First-principles data

cubic ZrC by a learned potential, quasi-harmonic to first order, on a structure that the potential relaxed and DFT didn't => thermal expansion coefficient along the c axis at 300 K from a machine-learned potential 5.3 ppm/°C [expt.: linear thermal expansion coefficient = 6.82 10⁻⁶/K]